Simulation summary

ThCoC (thorium cobalt carbide) [P4<sub>2</sub>/mmc] by DFT-r2SCAN => magnetization M 0.00 μB/atom
Ca-Tb-Mg compound CaTbMg<sub>2</sub> [Fm-3m] by DFT-PBE (remark: 4f moments left out) => magnetization M 0.00 μB/atom
CsLaNb<sub>2</sub>O<sub>7</sub> (cesium lanthanum niobium oxide) [P4/mmm] by DFT-PBE => magnetization M 0.00 μB/atom
CrRe<sub>3</sub>B<sub>2</sub> (chromium rhenium boride) [Fmm2] by DFT-r2SCAN => magnetization M 0.12 μB/atom
Bi<sub>2</sub>BrCl<sub>5</sub> [P1] by DFT-PBE => magnetization M 0.00 μB/atom
Cl<sub>4</sub>NiO<sub>4</sub> [C2/m] by r2SCAN+U => magnetization M 0.00 μB/atom
Zr2RhH2 [I4/mmm] by DFT-r2SCAN => magnetization M 0.00 μB/atom
Ta<sub>4</sub>Os<sub>2</sub>Ge<sub>3</sub> (tantalum osmium germanide) [Ima2] by DFT-r2SCAN => magnetization M 0.00 μB/atom
Cs<sub>3</sub>F<sub>6</sub>Sb [I4] by r2SCAN+rVV10 => magnetization M 0.00 μB/atom
SrMgTe<sub>2</sub> (strontium magnesium telluride) [P2<sub>1</sub>/c] by r2SCAN+rVV10 => magnetization M 0.00 μB/atom
F<sub>6</sub>ITl [R3] by DFT-r2SCAN => magnetization M 0.00 μB/atom
KNa2LiBe2F8 [P-3] by DFT-r2SCAN => magnetization M 0.00 μB/atom